DFT results

formula	symmetry	system	theory	remark	formation energy [eV]
GeSb₄S₇	P2₁/m	neutral point defect V(Sb), Wyckoff position 2e at (0.56, 0.25, 0.61), Sb-rich limit	r²SCAN+rVV10	ends as S on Sb's site beside a vacancy of S	2.07
LaB₆	Pm3̄m	neutral point defect V(La), under lanthanum-rich conditions	r²SCAN	-	4.13
Pt₂CuCa₇O₁₂	C2	neutral point defect V(O), O-rich chemical potential, lattice site 4c, frac. coords. [0.21, 0.8, 0.46]	r²SCAN	-	2.92
filled skutterudite Ru₄SrSb₁₂	-	neutral point defect V(Ru), under ruthenium-rich conditions	r²SCAN	-	1.84
Pd₇Se₄	P2₁2₁2	neutral point defect V(Se), under Se-rich growth conditions, 2a site at x = 0, y = 0, z = 0.67	r²SCAN	-	2.05
wurtzite GaP	-	neutral point defect V(Ga), under gallium-rich conditions	r²SCAN	-	4.66
MnP-type PtGe	Pnma	neutral Ge vacancy, Ge-rich	r²SCAN	-	0.94
Mn5Ge2	Ibam	neutral Ge vacancy, Ge-rich	r²SCAN	-	2.51
Ta₅GeB₂	I4/mcm	neutral point defect V(Ta), Ta-rich chemical potential, lattice site 4c, frac. coords. [0, 0, 0]	r²SCAN	-	2.85
YZnAsO	P4/nmm	neutral Y vacancy, Y-rich	r²SCAN	-	7.67
Zn₂Sr₂As₃	C2/m	neutral point defect V(Zn), Zn-rich chemical potentials, position 4i, (x, y, z) = (0.46, 0, 0.19)	r²SCAN	-	1.00
defect chalcopyrite In₂ZnSe₄	-	neutral point defect V(Zn), under zinc-rich conditions	r²SCAN+rVV10	-	3.66
BaCuF4	Cmc21	neutral Cu vacancy, Cu-rich	r²SCAN	-	2.75
Al₄Ga₃CuBa₂	P4̄m2	neutral point defect V(Al), aluminum-rich environment, lattice site 1d at (x, y, z) = (0, 0, 0.5)	r²SCAN	-	1.05
InCuBaF₇	C2/c	neutral point defect V(F), 8f (0.12, 0.38, 0.01), under fluorine-rich growth conditions	r²SCAN	-	4.16
RhCa₂	Fm3̄m	neutral point defect V(Ca), under calcium-rich conditions	r²SCAN	-	1.33
calcite-type VBO₃	R3̄c	neutral point defect Vac(V), under vanadium-rich conditions	r²SCAN+U	-	7.05
Ba2Mn3Sb2O2	I4/mmm	neutral Ba vacancy, Ba-rich	r²SCAN	-	3.01
Cu6SnWS8	F-43m	neutral W vacancy, W-rich	r²SCAN	-	4.34
CaCuSi4O10	P4/ncc	neutral Ca vacancy, Ca-rich	r²SCAN	-	9.71
GaIrEr	Pnma	neutral point defect V(Er), under erbium-rich conditions	r²SCAN	-	4.08
BiF₅	I4/m	neutral point defect V(Bi), under bismuth-rich conditions	r²SCAN+rVV10	-	12.89
Cu₂GeTe₃	Imm2	neutral point defect V(Cu), under copper-rich conditions	r²SCAN+rVV10	-	0.22
La3B2N5	P21/c	neutral B vacancy, site 4e at 0.44 0.14 0.53, B-rich	r²SCAN	-	5.18
Nb₄GaSe₈	F4̄3m	neutral point defect V(Ga), under gallium-rich conditions	r²SCAN	Another defect let the crystal relax to a form that is 10 meV per atom lower, so the crystal is unstable at 0 K	1.86
In₅Ba₆N	R3̄c	neutral point defect V(Ba), under barium-rich conditions	r²SCAN	-	1.62
InPO₄	Pnma	neutral point defect V(O), under oxygen-rich conditions, 8d position at fractional coordinates 0.13, 0.06, 0.35	r²SCAN	-	4.16
TaIr	Pmma	neutral Ta vacancy, site 2e at 0.25 0 0.05, Ta-rich	r²SCAN	-	2.38
Al₇ScN₈	Cm	neutral point defect V(Al), 4b site (0.34, 0.25, 0.17), under Al-rich conditions	r²SCAN	-	9.32
La4MnOSe6	P63mc	neutral O vacancy, O-rich	r²SCAN	-	6.81
WVO₄	Cmmm	neutral point defect Vac(V), under vanadium-rich conditions	r²SCAN+U	-	4.70
C15 Al₂Sc	Fd3̄m	neutral point defect V(Al), under aluminum-rich conditions	r²SCAN	-	2.11